Task: estimate the r2SCAN+SOC result for CaTaGe(101) surface (No. 129) (film thickness 14.3 Å).
Answer: work function Φ 2.41 eV